Within rMGGAC, RhPd [P3m1] is found to have a density of states N(E) averaged over approximately E_F ± 0.2 eV of 1.661 states/eV per atom and a mean Fermi velocity ⟨v_F⟩ of 2.749 10⁵ m/s.
Within HSE06 hybrid DFT, a neutral W vacancy (site 3 of 3) in HfW3N2 [P4mm] (24-atom cell, from the pure elements) (remark: doubtful: it includes the strain energy of another functional's geometry) is found to have a defect formation energy of 0.34 eV.
Within HSE06 hybrid DFT, a substitutional In impurity at the Rh site (In_Rh) in L10 VRh (1 of 16 replaced) is found to have a substitutional energy of 0.61 eV.
Within N12, a neutral Ru-on-Ti antisite defect (Ru_Ti) (site 3 of 3) in Ti3Ta2NbRu6 [#99] (24-atom supercell) is found to have a density of states N(E) averaged over approximately E_F ± 0.4 eV of 0.903 states/eV per atom.
The (1 1 0) surface plane of MoRh2Zn [#123] (d_slab = 7.9 Å) was studied in HSE06 hybrid DFT (remark: doubtful: it includes the strain energy of another functional's geometry), where its surface energy γ equals 2.34 J/m².
Within mBEEF, Zn substituting for Cu in CaMg2Cu2 [I4/mmm] (1 in 10) (remark: doubtful: it includes the strain energy of another functional's geometry) is found to have a substitutional energy of -0.14 eV.
Within PET-OMat-S (machine-learned potential), MgGa2 [#139] (remark: without LO-TO splitting) is found to have a maximum zone-center phonon frequency (no LO-TO splitting) of 181 cm-1.
Within r2SCAN meta-GGA, Mg3Y3PdGa2 [P31m] is found to have a density of states N(E) averaged over approximately E_F ± 0.4 eV of 0.672 states/eV per atom.
Se substituting for Si in Mg2Si [Fm-3m] (1 in 16) was studied in DFT (PBEsol) (remark: doubtful), where its substitutional energy equals -1.16 eV.
In2Al5GaTeSe3S4 [#8] was studied in HSE06+D3, where its computed bandgap equals 0.83 eV.
Within r2SCAN+SOC, a neutral Y-on-In antisite (site 1 of 4) in MgY2In9 [P4/mmm] (24-atom cell, from the pure elements) (remark: doubtful: it includes the strain energy of another functional's geometry) is found to have a defect formation energy of -0.89 eV.
Mg4IrRh3 [#166] was studied in DFT (PBEsol), where its formation energy from the elements equals -0.33 eV per atom.